DFT results

tungsten substituting for selenium in a free-standing 2H Janus WSSe single layer; HSE (remark: not checked against measurements); formation energy when neutral (from bcc W and solid Se) 6.30 eV
Pca2₁ ZrO2 with Y on 6.25% and Ta on 6.25% of the cation sites, (001) film, 0% biaxial strain, Zr28Y2Ta2O64 SQS cell, single domain, axis 1 = long axis, axis 3 ∥ P (fluorite reference); r2SCAN+rVV10; clamped-ion term e33^(0) 0.65 C m⁻²; ionic contribution to the piezoelectric coefficient e33 -2.35 C m⁻²; clamped-ion elastic stiffness C33 423 GPa
Hf0.25Zr0.75O2 (polar orthorhombic Pca2₁) doped with Gd on 12.5% of the cation sublattice and charge-balanced by vacancies on 3.12% of O sites, unstressed, disorder represented by a single Zr21Hf7Gd4O62 quasirandom cell; r2SCAN+rVV10 (remark: the polar phase is strongly distorted; a more distorted form of the stress-free polar phase is lower); Born effective charge Z* of Gd (average) 4.05 e; Born effective charge Z* of Zr (average) 5.32 e; Born effective charge Z* of Hf (average) 5.17 e; Born effective charge Z* of O (average) -2.65 e
reaction HfN* → Hf* + N* on Hf/N-terminated HfN(100); r2SCAN+rVV10//rev-vdW-DF2 (remark: this method puts whole depositions too far uphill; the program warned about an electronic state); reaction energy relative to isolated adsorbed species, without coadsorbate interactions 2.91 eV
the gas-phase reaction WBr5 + NH3 → WBr4(NH2) + HBr; PBE0-D3(BJ) (remark: spin-orbit coupling is treated only roughly); magnitude of the imaginary frequency at the transition state 551 1/cm; TS N-H bond distance (cleaving bond) 1.448 Å; TS W-Br bond distance (cleaving bond) 3.414 Å; Br-H distance of the forming bond at the TS 1.577 Å; W-N distance of the forming bond at the TS 2.006 Å
InGaZnO4 (P2/m, no. 10), Sn–Zn defect pair (Sn(In)–Zn(Ga)), Ga and Zn ordered in rows, charge 0, on the In site with 6 O at 2.17 to 2.23 Å, atom: O with 1 Zn at 2.07 Å, 1 Sn at 2.09 Å and 2 In at 2.21 Å, 2.1 Å from the defect; PBEsol ΔSCF on r2SCAN geometries (remark: such values missed their lab check); O 1s core-level shift relative to the same site in the perfect crystal 0.08 eV; O 1s core-level shift with respect to the site-averaged pristine bulk value -0.05 eV
a-Si3N4 with an areal density of 4.3 per nm² for NH2 and 4.3 per nm² for NH, tetrakis(dimethylamido)hafnium adsorbed on a full inhibitor layer of trichloro(propyl)silane (bound by Si(nPr)Cl3 + H* → SiC3H7Cl2* + HCl; 2.6 per nm²), surface cell area 1.16 nm², p = 10 Pa; transition-state theory on optB88-vdW//r2SCAN+rVV10 (remark: not checked against measurements; one patch of a glass that a learned potential made; the slab has a lower form; with estimated vibrations); log10(θ) at adsorption-desorption equilibrium for the intact molecule, 250 °C, reactions ignored -5.6
flake-C13 adsorbed on Rh(211), flake-C13: three fused rings of six bare carbon atoms, around one that they share; rev-vdW-DF2 (remark: this method missed its lab check); ΔE_form (ref. CH4(g) and H2(g)) 20.00 eV
amorphous mixed oxide of indium, gallium and zinc in the atomic proportions 3:2:1, H atom (neighbours In at 1.85 Å (which has 4 O), In at 2.12 Å (5 O); nearest O at 2.67 and 2.72 Å) at an O vacancy holding one H (charge +1; as H on metal; the missing O was bonded to 3 In and 1 Ga; nearest metals In at 1.9 Å, In at 2.2 Å, In at 2.6 Å, Ga at 2.7 Å and In at 3.8 Å); LAK on r2SCAN geometries (remark: such values missed their lab check, which had only other elements; a learned potential made the glass); nuclear quadrupole coupling constant C_Q of ²H 0.036 MHz; asymmetry parameter η of the electric field gradient tensor 0.58
gas-phase dissociative electron attachment e⁻ + HfCpBr2 → HfCpBr + Br⁻; PBE0-D3(BJ)//ωB97X-D3(BJ) (remark: not checked against measurements; a ground state's spin is unsure); thermochemical threshold at 0 K 1.35 eV
reaction MoCp(CO)2(NO)* + O* → MoCp(CO)(NO)* + CO2* on Mo(321); r2SCAN+rVV10//rev-vdW-DF2 (remark: this method puts whole depositions too far uphill); reaction energy relative to isolated adsorbed species, without coadsorbate interactions 1.00 eV
monoclinic HfO2 (P21/c), Al on Hf's site, net spin 2 μB at charge +1 and 1 μB at charge 0; DD-r2SCAN (remark: the same atoms are lower as another defect; the host also self-traps holes; from an extrapolated curve; such barriers missed their lab check, and real ones can be far lower); hole capture barrier Eb (classical, CCD, initial charge state q = 0) 0.01 eV; Marcus-theory energy barrier to hole capture, initial charge 0 0.01 eV